Within rev-vdW-DF2, MoO2Br2 adsorbed on Mo(110) precovered with 23.2 B per nm² (1.12 nm² cell) (remark: this method missed its lab check on clean surfaces; a ligand has nearly left the adsorbed molecule) is found to have an E_ads (negative if bound) of -1.97 eV.